{"formula": "orthorhombic copper(II) tantalate", "xc": "r2SCAN+U", "mean atomic volume [Å3/atom]": 12}
{"formula": "LaMoN3", "sg": "R3c", "xc": "HSE06", "computed min. direct gap [eV]": 2.33}
{"formula": "Sr2YN2", "sg": "Pmmn", "xc": "r2SCAN", "mean atomic volume [Å3/atom]": 23}
{"formula": "CuBe2BS4", "sg": "Pnma", "xc": "DD-RSH-CAM with spin-orbit coupling", "computed band gap E_g [eV]": 3.9}
{"formula": "cubic VW3", "sg": "Fm-3m", "xc": "r2SCAN", "elastic shear modulus [GPa]": 125, "Young's modulus [GPa]": 327}
{"formula": "orthorhombic KB3Se5", "sg": "P21212", "xc": "r2SCAN", "clamped-ion permittivity ε_∞ computed with the r2SCAN functional": 4.31}
{"formula": "NaY2SeS2", "sg": "P63/mmc", "xc": "r2SCAN", "incompressibility [GPa]": 55}
{"formula": "triclinic Tl3InNb4O8F8", "sg": "P1", "xc": "r2SCAN+rVV10", "incompressibility [GPa]": 53}
{"formula": "spinel magnesium chromite", "case": "temperature: 600", "xc": "Boltzmann equation in r2SCAN+U", "remark": "without scattering by spins", "average lattice thermal conductivity at 600 K (r2SCAN+U) [W/m·K]": 24.1, "lowest directional κ_L at 600 K (r2SCAN+U, phonon BTE) [W/m·K]": 24.11, "κ_lat anisotropy ratio (max/min) at 600 K from BTE calculations using r2SCAN with a Hubbard U correction": 1.00}
{"formula": "tetragonal Fe5Co5Al6Si4", "sg": "I-4", "xc": "PBEsol", "mean atomic volume [Å3/atom]": 11}
{"formula": "monoclinic Er2O2(SO4)", "sg": "C2/c", "xc": "HSE06", "remark": "4f levels left out", "computed band gap E_g [eV]": 7.2}
{"formula": "tetragonal Hf2RhIrBi2 (112) surface", "sg": "P-4m2", "xc": "r2SCAN+rVV10", "γ_surf [J/m2]": 1.7}